Si(111), with one Br on each top Si atom, etch step (*Si)3SiBr + MeOH(g) → (*Si)3Si(OCH3) + HBr(g) (MeOH replacing Br), 1.15 nm² cell
functional: r2SCAN+rVV10
remark: so low a frequency is only rough
lower bound on the transition state's imaginary frequency: 119 cm-1

dimerized Si₀.₅Ge₀.₅(100)-(2×1) with all dimer atoms singly capped by hydrogen, etch step (*Ge)(*GeH)(*Si)Si(OH) + H2O(g) + H2O(g) → (*Ge)(*Si)Si(OH)2 + *GeH2 + H2O(g) (H2O breaking the Si-Ge dimer bond, with a second H2O as the proton's relay), at the Si that starts bonded to O at 1.66, Si at 2.36, Ge at 2.40 and Ge at 2.46 Å, whose 2.46 Å bond breaks, 1.22 nm² cell
functional: r2SCAN+rVV10
remark: one random arrangement of the alloy; the saddle may be that of another motion; so low a frequency is only rough
lower bound on the transition state's imaginary frequency: 127 cm-1

bare (110)-oriented InAs substrate, etch step *InBr2 + HBr(g) → *InBr2-Br + H (on 1 Br) (HBr splitting its H-Br bond; once the site has reacted with 2 HBr), 1.57 nm² cell
functional: r2SCAN+rVV10
remark: the reference surface relaxed to a lower form; the saddle covers only a later part of the step; the site starts with other ligands than the equation's; so low a frequency is only rough
lower bound on the transition state's imaginary frequency: 49 cm-1